Q: What does HSE06 on r²SCAN geometries give for an O atom (bonded to 2 Ga and 1 Zn; 3.31 Å from the defect) at interstitial H (charge -1; as H on metal; nearest metals In at 1.9 Å, In at 2.0 Å, Zn at 2.2 Å, Ga at 3.2 Å and Zn at 3.3 Å) in amorphous InGaZnO4 of low density (5.53 g/cm³) (remark: such values missed their lab check; a learned potential made the glass; usually not the lowest form at this charge)?
A: The electric quadrupole coupling constant C_Q of the O-17 nucleus is 5.14 MHz.